We ran r²SCAN on Ti2CuIn in I4/mmm (element: Ti) and found that its average Ti 2p3/2 screening shift is -0.26 eV.